| Compound | Symmetry | Case | Functional | Surface energy per unit area [J m-2] |
|---|---|---|---|---|
| hexagonal intermetallic PdAg$_3$ | P6$_3$/mmc | (0001)-oriented surface, 11.6 Å film | EAM (force field) | 1.03 |